Computed values

PBEsol predicts that zinc metatitanate (space group C2/m) (remark: doubtful) has a harmonic mean of the directional hole effective masses of 2.359 mₑ.
PBE predicts that Mo2Ta2HfC5 (space group C2/m) (strained +1.5% in shear between [100] and [010]) has a density of states within about 0.2 eV of the Fermi energy of 0.303 states/eV per atom, a strain-induced change in total energy of 1.908 meV per atom and a shear stress of 3.662 GPa.